Calculated properties

* the reaction CH3N* → CH3* + N* on Ru(10-11): rev-vdW-DF2 (remark: not checked against measurements) energy change of the surface reaction, each species adsorbed on its own -0.22 eV
* *Al(CH$_3$)Cl$_2$ → *Al(CH$_3$)Cl + *Cl over Mo(321): r²SCAN+rVV10//rev-vdW-DF2 (remark: this method puts whole depositions too far uphill) energy change of the surface reaction, each species adsorbed on its own -0.65 eV
* methyl-functionalized amorphous SiO$_2$ (model of SiOCH) with 2.8 Si-CH$_3$/nm² and 1.4 OH/nm², reaction O-H* + SiH2I2 → O-SiHI2* + H2, 1.45 nm² surface unit cell: rev-vdW-DF2//r²SCAN+rVV10 (remark: not checked against measurements; one patch of a glass that a learned potential made; the slab may have a lower form) reaction energy with the products still adsorbed, referenced to the separated reactants -1.28 eV, net reaction energy with reactants and products at infinite separation -1.23 eV, ΔE$_{des}$ (gaseous product) 0.04 eV